Calculated properties

compound; case; method; remark; infrared intensity I⊥ (per cell, field perpendicular to the surface plane) [km/mol]
hydroxylated α-cristobalite SiO2(101) (single silanols, 4.9 OH/nm²); band of the Si-H stretch of SiH bonded to two N and O (one mode per cell) at the reacting site after the step Hf-O-H* + SiH(NMe2)3 → Hf-O-SiH(NMe2)2* + HNMe2 (earlier: HfCl4 binds at O-H and loses Cl as HCl, then H2O replaces the grafted group's Cl with OH, releasing HCl (three times)), cell area 1.6 nm²; PBEsol; "not checked against measurements; the product may have lower forms"; 39